DFT results

## In4PAs2Sb [Pmm2, #25], biaxially strained by +2.4% in the (001) plane, cell otherwise fixed
mBJ results
theoretical minimum direct band gap: 0.232 eV